Within HSE06, interstitial Ta in tetragonal PbTiO3 (P4mm) (remark: a lower state may be missing; spin-orbit coupling matters here, and is left out; a less sure level; less sure for a partly filled d or f shell; a charge may not be stable; the host's gap is unsure; the guest may have taken a host atom's site; this method missed its lab check) is found to have a trap level E_t − E_v (4+/3+) of 2.35 eV, a trap depth E_c − E_t (4+/3+) of 0.80 eV, a trap level E_t − E_v (3+/2+) of 2.50 eV and a trap depth E_c − E_t (3+/2+) of 0.64 eV. Y on Si's site in zinc-blende SiGe (F-43m) (an ordered alloy, in its lowest form at each charge) was studied in DD-r²SCAN (remark: not checked against measurements), where its trap level E_t − E_v (+/0) equals 0.13 eV, its d(E_T − E_V)/dp, +1/0 level equals 23 meV/GPa and its shift per unit pressure of the (+1/0) trap depth measured from the conduction band edge, E_C − E_T equals -40 meV/GPa. C on S's site in free-standing monolayer WS2 (2H) under 4% biaxial tension was studied in dielectric-dependent range-separated hybrid r²SCAN (remark: such values missed their lab check), where its trap level E_t − E_v (0/-) equals 1.46 eV, its trap depth E_c − E_t (0/-) equals 0.45 eV and its (0/-1) charge transition level relative to the vacuum level equals -4.71 eV. Al adatom on freestanding monolayer 1T-HfSe₂ was studied in HSE06 (remark: a charge is only barely stable; such values missed their lab check), where its trap level E_t − E_v (2+/+) equals 0.08 eV, its trap depth E_c − E_t (2+/+) equals 1.28 eV and its (+2/+1) charge transition level relative to the vacuum level equals -6.06 eV. Within HISS, selenium replacing nitrogen in β-silicon nitride (P6₃/m, No. 176) (N site surrounded by 3 Si atoms averaging 1.73 Å away, m_tot(q = +1) = 0 μB, m_tot(q = 0) = 1 μB, q = +1 not in its ground-state configuration) (remark: one charge is never the lowest (negative U); this method missed its lab check) is found to have a trap level E_t − E_v (+/0) of 4.54 eV and a trap depth E_c − E_t (+/0) of 2.08 eV. Silver replacing titanium in rutile titanium dioxide was studied in r²SCAN with HSE06 band edges (remark: less sure for a partly filled d or f shell; a charge may not be stable; the host's gap is unsure), where its trap level E_t − E_v (+/0) equals 0.79 eV, its trap depth E_c − E_t (+/0) equals 2.59 eV, its trap level E_t − E_v (0/-) equals 0.99 eV and its trap depth E_c − E_t (0/-) equals 2.39 eV. Cobalt replacing gallium in wurtzite gallium nitride (lowest-energy configuration for each charge state) was studied in DD-r²SCAN (remark: not checked against measurements), where its trap level E_t − E_v (+/0) equals 0.38 eV, its d(E_T − E_V)/dp, +1/0 level equals 1 meV/GPa and its shift per unit pressure of the (+1/0) trap depth measured from the conduction band edge, E_C − E_T equals 37 meV/GPa. Within HSE06, an arsenic interstitial in silicon-I (remark: a lower state may be missing; this method missed its lab check) is found to have a trap level E_t − E_v (+/0) of 0.55 eV, a trap depth E_c − E_t (+/0) of 0.59 eV, a trap level E_t − E_v (0/-) of 0.91 eV and a trap depth E_c − E_t (0/-) of 0.23 eV. Se vacancy filled by CO in a freestanding 2H-WSe₂ monolayer was studied in rev-vdW-DF2 (remark: such values missed their lab check), where its trap level E_t − E_v (+/0) equals -0.25 eV, its trap depth E_c − E_t (+/0) equals 1.85 eV, its (+1/0) charge transition level relative to the vacuum level equals -5.56 eV, its trap level E_t − E_v (0/-) equals 0.97 eV, its trap depth E_c − E_t (0/-) equals 0.63 eV and its (0/-1) charge transition level relative to the vacuum level equals -4.34 eV. The complex formed by a hydrogen interstitial and nitrogen replacing oxygen in monoclinic zirconia (lowest-energy configuration for each charge state) was studied in r2SCAN (remark: not checked against measurements), where its trap level E_t − E_v (2+/0) equals 0.93 eV, its d(E_T − E_V)/dp, +2/0 level equals -8 meV/GPa and its shift per unit pressure of the (+2/0) trap depth measured from the conduction band edge, E_C − E_T equals 8 meV/GPa. Arsenic replacing gallium in zinc blende gallium phosphide was studied in DD-RSH-CAM, where its trap level E_t − E_v (2+/+) equals 0.80 eV, its trap depth E_c − E_t (2+/+) equals 1.51 eV, its trap level E_t − E_v (+/0) equals 1.21 eV, its trap depth E_c − E_t (+/0) equals 1.10 eV, its trap level E_t − E_v (0/-) equals 2.19 eV and its trap depth E_c − E_t (0/-) equals 0.12 eV. Within DD-RSH-CAM, P on Zr's site in HfZrO4 (P-1) (an ordered alloy) (remark: this method missed its lab check) is found to have a trap level E_t − E_v (+/-) of 3.98 eV and a trap depth E_c − E_t (+/-) of 2.53 eV.